First-principles data

When an ordered monolayer of the carboxylic acid C12H24O2 (R-COOH → RCOO* + ½ H2, R = undecyl) on pristine Ni(111) (3.85 molecules per square nanometre, with 1 in the computational cell) is calculated with rev-vdW-DF2 (remark: not checked against measurements; uncertain by about 0.2 μB), the change in the ferromagnetic slab's spin moment on coating is 0.1 μB per molecule.